Simulation summary

Q: What does DFT-r2SCAN give for BaGeV2O8 (space group C2/m)?
A: The 11 component of the elastic stiffness tensor in Voigt notation is 77.2 GPa, the 12 component of the elastic stiffness tensor in Voigt notation is 44.2 GPa, the 13 component of the elastic stiffness tensor in Voigt notation is 25.9 GPa, the 22 component of the elastic stiffness tensor in Voigt notation is 188 GPa, the 23 component of the elastic stiffness tensor in Voigt notation is 55.9 GPa and the 33 component of the elastic stiffness tensor in Voigt notation is 119 GPa.

Task: estimate the r²SCAN+rVV10 result for Cu2Br13 (space group P-1, triclinic).
Answer: density of states effective mass of holes 5.1 m₀, 300 K effective density of valence-band states N_V 2.9e+20 cm⁻³ and valence-band separation E_v1 − E_v2 within the VBM spin channel 0.21 eV

Task: estimate the DFT-r2SCAN result for ZnLi6Br8 (space group Fm-3m, cubic).
Answer: heat of formation -1.58 eV per atom

Q: What does r²SCAN + spin-orbit coupling give for C18H6Mg3O12 (space group R-3, rhombohedral)?
A: The spin-splitting energy ΔE (VB) is 0.00 meV, the spin-splitting parameter α of the valence band is 0.00 eV Å, the spin splitting of the conduction band is 0.00 meV and the k-linear conduction-band spin-splitting coefficient is 0.00 eV Å.